Computed values

MnCoRhGe (F-43m) was studied in r2SCAN, where its cell volume per atom equals 13 Å³/atom.